First-principles data

We ran r²SCAN on TiAl2Si in Pmma and found that its E_f is -0.3 eV per atom.
When Rb₄MgBr₆ in R3̄c is calculated with r²SCAN+rVV10, the E_f is -1.9 eV per atom.
We ran r²SCAN on Zr₉Ta₃Pd₃₂Al₁₄ in R3m and found that its E_f is -0.8 eV per atom.
We ran r²SCAN on Ti₅Si in R32 and found that its E_f is -0.3 eV per atom.
When K5Bi5Te4S6 in P-1 is calculated with r²SCAN+rVV10, the E_f is -0.8 eV per atom.
When YCoGe in P4/nmm is calculated with r²SCAN, the E_f is -0.7 eV per atom.
We ran r²SCAN on Co₃GeSi₅ in P3m1 and found that its E_f is -0.3 eV per atom.
We ran GGA-PBEsol on C49 HfSi2 in Cmcm and found that its E_f is -0.7 eV per atom.
When KRhSe₂ in R3̄m is calculated with HSE, the E_f is -0.9 eV per atom.
When Cu₁₄MgHg₆In₁₃BS₃₅ in P1 is calculated with r²SCANh, the E_f is -0.6 eV per atom.
When Mg5RuTe36O78 in P3 is calculated with r²SCAN, the E_f is -1.2 eV per atom.
We ran HSE on Sc₃AlO₆ in Ia3̄ and found that its E_f is -3.5 eV per atom.
When K2Ir3Sb3 in P63/mcm is calculated with r²SCAN+rVV10, the E_f is -0.1 eV per atom.
When LuI₂ in P3̄m1 is calculated with r²SCAN+D4, the E_f is -1.2 eV per atom.
When TlYZnS₃ in Cmcm is calculated with r²SCAN+rVV10, the E_f is -1.4 eV per atom.
When Mg₆VMn₃Fe₅H₃₀ in P1 is calculated with r²SCAN, the E_f is -0.2 eV per atom.
When Ra₃(AsO₄)₂ in P3̄m1 is calculated with r²SCAN, the E_f is -2.4 eV per atom.
When MnThU₃N₈ in I4mm is calculated with r²SCAN, the E_f is -1.5 eV per atom.
When TlInS2 in C2/c is calculated with r²SCAN+rVV10, the E_f is -0.7 eV per atom.
We ran r²SCAN on Li₅CoIr₃ in P6̄2m and found that its E_f is 0.0 eV per atom.
We ran r²SCAN on Hf₂RuAu in P4/nmm and found that its E_f is -0.6 eV per atom.
When ScCu in Pnma is calculated with r²SCAN, the E_f is -0.2 eV per atom.
When PdTeS in P3m1 is calculated with r²SCAN+rVV10, the E_f is -0.3 eV per atom.
We ran r²SCAN on Ba₃Sr₂(O₂)₄F₂ in C2/m and found that its E_f is -2.5 eV per atom.